Simulation summary

At the r2SCAN with spin-orbit coupling level, cubic BaSrHgSn in F-43m, No. 216 shows a VBM spin splitting (r2SCAN) of 30 meV, a spin splitting at the bottom of the conduction band with the r2SCAN meta-GGA of 119 meV, a Rashba parameter at the conduction band minimum (r2SCAN) of 2.97 eV Å, a proportion of conduction band edge spin polarization along one axis, r2SCAN meta-GGA of 50 % and an overall proportion of CBM spin polarization along one axis from r2SCAN of 33 %.
At the r2SCAN with spin-orbit coupling level, monoclinic Hg2AuS2F in C2, No. 5 shows a VBM spin splitting (r2SCAN) of 31 meV, a r2SCAN-calculated Rashba SOC parameter α of the VB edge of 0.14 eV Å, a r²SCAN VB-edge uniaxial spin fraction of 63 %, an overall weight of one spin axis in the VB-edge spin texture with the r2SCAN meta-GGA of 63 % and a spin splitting at the bottom of the conduction band with the r2SCAN meta-GGA of 12 meV.